DFT results

Q: What does DFT (LDA) give for (Nd + Ta)-doped rutile TiO2 (16-f.u. cell, Ti sites substituted with 1 Nd and 1 Ta) (lowest in energy of the arrangements tried, relaxed to σ_ij = 0, Cm space group, indexed on the ideal rutile cell with a ≤ b) (remark: not checked against measurements; the rutile cell is partly reconstructed; the rutile cell can't hold a distortion that may lower it)?
A: The lattice constant a is 4.590 Å, the unit cell parameter b is 4.590 Å, the c is 2.980 Å, the V per formula unit is 31.39 Å³ and the maximum lattice angle deviation from 90° is 0.4 deg.